Within rev-vdW-DF2, Ge8SSe7 in No. 6 (-1.5% biaxial strain in the (001) plane) is found to have a longest distance from Ge to its first shell of neighbours of 2.610 Å and a strain normal to the (001) plane of 0.489 %.

Within DFT (LDA), SnSi2 in No. 139 (remark: doubtful: it includes the strain energy of another functional's geometry) is found to have a formation energy of 0.4 eV per atom.